4H-SiC covered by Er₂Si₂O₇ by r²SCAN (remark: a learned potential made the glass) → mass density of the insulator 5.603 g cm⁻³, high-frequency dielectric constant of the insulator 2.961
P6₃/mmc Ti(101̄0)/P3̄m1 HfS₂(0001) Schottky contact by r²SCAN+rVV10 with HSE06 band edges (remark: this method failed a lab check: a barrier's change between two metals on one substrate) → n-type Schottky barrier 0.25 eV, p-type Schottky barrier 1.60 eV
Fd3̄m C(110) on top of P4₂/mnm IrO₂(100), which rearranged by r²SCAN+rVV10 (remark: this method missed its lab check) → bulk-crystal DC dielectric constant of the film material in the thickness direction 5.79, electronic contribution to the film material's bulk dielectric constant along the normal 5.79
R3̄ Mo₃Te₄(101̄1)/F4̄3m BAs(110) Schottky contact by r²SCAN+rVV10 with HSE06 band edges (remark: this method failed a lab check: a barrier's change between two metals on one substrate) → n-type Schottky barrier 1.21 eV, p-type Schottky barrier 0.55 eV
P6̄m2 MoC(101̄0)/Pnma LaScO₃(001) Schottky contact by r²SCAN+rVV10 with HSE06 band edges (remark: this method failed a lab check: a barrier's change between two metals on one substrate) → n-type Schottky barrier 2.46 eV, p-type Schottky barrier 3.38 eV
CoAl(110)/FeB-type TiB(101) interface by r²SCAN+rVV10 → work of separation 3.42 J m-2, interfacial work of adhesion (bounded above by 2γ of the metal) 3.42 J m-2, contact angle θ 74 deg, interfacial distance 1.60 Å
4H-SiC covered by MgSiO₃ by r²SCAN with hybrid band edges (remark: a learned potential made the glass) → hole barrier from the semiconductor into the insulator 2.814 eV
Pnma Cr₃C(010) on top of P4̄m2 AlGaAs₂(100) [zincblende (110)] by r²SCAN+rVV10 → d_min (film–substrate) 2.27 Å, interface dipole 0.25 eV
Im3̄m W(110) on top of P2₁2₁2₁ Ag₂GeO₃(011) by r²SCAN+rVV10 → d_min (film–substrate) 1.98 Å, interface dipole -0.11 eV
GaN covered by Ta₀.₇Lu₀.₃O₂.₂ by dielectric-dependent PBE0 (remark: a learned potential made the glass) → theoretical electronic band gap of the insulating layer 5.658 eV
Pm3̄m LaPd₃(111)/R3̄m B(101̄1) Schottky contact by r²SCAN+rVV10 with HSE06 band edges (remark: this method failed a lab check: a barrier's change between two metals on one substrate) → n-type Schottky barrier 1.65 eV, p-type Schottky barrier 0.40 eV
Zr2Si on Si(001), with segregated Pt by r²SCAN → specific interfacial energy 0.18 J m-2
P4/mmm Sr₂Nb₅O₉(001) on top of P4₂/mnm IrO₂(110) by r²SCAN+rVV10 → work of separation 2.71 J m-2, d_min (film–substrate) 1.90 Å, ΔΦ (film relative to the substrate) -3.49 eV
crystalline Ti3NbC4 on amorphous HfO2 with 2 O/nm² between them by r²SCAN (remark: a learned potential made the glass; this method failed its lab check) → effective work function of the metal on the dielectric 3.677 eV
Fm3̄m SrS(100) on top of I4̄2m Cu₂CdSiTe₄(001) by r²SCAN+rVV10 → work of separation 0.61 J m-2, d_min (film–substrate) 2.25 Å, interface dipole -1.15 eV
Pm3̄m ScF₃(100) on top of P4₂/mbc PdSe(001) by r²SCAN+rVV10 → work of separation 0.36 J m-2, d_min (film–substrate) 2.23 Å, interface dipole 0.21 eV